Computed values

* HfO2 (Pca21), Mg on Hf's site next to Ta on Hf's site: hybrid DFT (HSE06) association energy (isolated defects minus complex) for Mg_Hf⁻² + Ta_Hf⁺¹ -> (Mg_Hf-Ta_Hf)⁻¹ 0.50 eV, association energy (isolated defects minus complex) for Mg_Hf⁻² + Ta_Hf⁰ -> (Mg_Hf-Ta_Hf)⁻² 0.16 eV
* ordered Hf₀.₅Zr₀.₅O₂ (Pc, No. 7), Al on the Hf site adjacent to Sc on the Hf site, ordered arrangement of the alloy atoms: DFT (r2SCAN) (remark: the host may rearrange around Al_Hf–Sc_Hf(0)) association energy (isolated defects minus complex) for Al_Hf⁰ + Sc_Hf⁰ -> (Al_Hf-Sc_Hf)⁰ 0.90 eV
* baddeleyite (zirconium(IV) oxide), Cl on the O site adjacent to Mg on the Zr site: DFT (r2SCAN) association energy (isolated defects minus complex) for Cl_O⁺¹ + Mg_Zr⁻² -> (Cl_O-Mg_Zr)⁻¹ 1.59 eV, association energy (isolated defects minus complex) for Cl_O⁰ + Mg_Zr⁻² -> (Cl_O-Mg_Zr)⁻² 1.29 eV
* alpha-quartz silicon(IV) oxide, N on the O site adjacent to N on the O site: PBE0 (remark: the host may rearrange around N_O–N_O(+2)) association energy (isolated defects minus complex) for N_O⁺¹ + N_O⁺¹ -> (N_O-N_O)⁺² 1.76 eV
* alpha-aluminum(III) oxide (R3̄c, No. 167), C on the Al site adjacent to Ga on the Al site: PBE0 (remark: C_Al–Ga_Al(-5) can rearrange into a lower defect; C_Al–Ga_Al(-5) has rearranged away from the named sites; the host may rearrange around C_Al–Ga_Al(-5); some electrons of C_Al–Ga_Al(-5) may be the host's own; C_Al–Ga_Al(-5) may not be converged; the host may rearrange around C_Al(-3); some electrons of Ga_Al(-2) may be the host's own) association energy (isolated defects minus complex) for C_Al⁻³ + Ga_Al⁻² -> (C_Al-Ga_Al)⁻⁵ 1.58 eV